First-principles data

Co3Ge3Si4 (space group Im-3m), (110) surface, no spin; DFT-r2SCAN; WF 4.6 eV
hexagonal ThSi₂ (space group P6/mmm, no. 191), (101̄1) surface plane; DFT-r2SCAN; WF 3.8 eV